According to HSE06, a sheet of Sn2PtS6 has an ionization energy of 7.02 eV.
At the HSE06 level, B8 beryllium telluride shows a density of states within about 0.2 eV of the Fermi level of 0.093 states/eV per atom.